Q: What does optB88-vdW give for a nanosheet of ordered W0.5Mo0.5Se2 (space group C2/m, #12) (2 layers)?
A: The valence band maximum below the vacuum level is 5.3 eV.

Q: What does DFT-LDA give for a nanosheet of scacchite (manganese chloride) (3 layers) (remark: not the ground state)?
A: The valence band maximum below the vacuum level is 6.4 eV.

Q: What does DFT-LDA give for the (100) surface of SiO2 (space group I41/amd) (3.5 Å film)?
A: The valence band maximum below the vacuum level is 8.4 eV.
Experiment gives SiO2 (amorphous) an ionisation energy of 9.4 eV.

Q: What does HSE06@PBE give for a sheet of Ga2TeSe (space group R3m) (1 layer) (remark: doubtful)?
A: The valence band maximum below the vacuum level is 5.4 eV.

Q: What does DFT (PBEsol) give for NaCl-type cadmium selenide(110) surface (4.0 Å film)?
A: The valence band maximum below the vacuum level is 5.2 eV.
As measured, CdSe (wurtzite, P63mc) has an ionisation energy of 6.62 eV ((110) face, photothreshold).

Task: estimate the PBE+D3(BJ) result for a nanosheet of BiSbSeTe2 (space group R3m, #160) (2 layers) (remark: doubtful).
Answer: valence band maximum below the vacuum level 4.8 eV

Q: What does PBE+D3(BJ) give for a nanosheet of ordered GaTe0.5S0.5 (remark: doubtful)?
A: The valence band maximum below the vacuum level is 5.3 eV.

Task: estimate the HSEsol result for SnKAs(10-10) surface (space group P63mc, #186) (3.6 Å film).
Answer: valence band maximum below the vacuum level 4.6 eV